| Formula | Functional | Remark | Transition-state energy relative to the separately adsorbed reactants [eV] |
|---|---|---|---|
| surface reaction CHCHCCH* + O* ⟶ CHCHCC* + OH* on the Ru(10-15) slab | r2SCAN+rVV10//rev-vdW-DF2 | the same calculation in rev-vdW-DF2 missed its lab check | 1.46 |
| reaction MoCp2Cl2* + SiH3* → MoCp2Cl* + SiH3Cl* on Mo(110) | RPBE//rev-vdW-DF2 | the barrier may be far too high, as the path may not begin at the reactant's lowest pose; only an estimate, as no saddle converged | 1.99 |